Calculated properties

With r2SCAN with HSE06 band edges, we obtain for Na on Ti's site in tetragonal BaTiO3 (space group P4mm) (remark: the perfect host is probably unstable at 0 K; the host's gap is unsure; the carriers probably lie mostly on the host's atoms) a transition level ε(+/3−) measured from the VBM of 0.51 eV and a transition level ε(+/3−) measured down from the CBM of 2.80 eV.